Simulation summary

When Pd2Au2Al (I4/mmm) is calculated with PBEsol, the bulk modulus is 177 GPa.
We ran PBEsol on Zn2SeTe (Pmc21) and found that its bulk modulus is 57 GPa.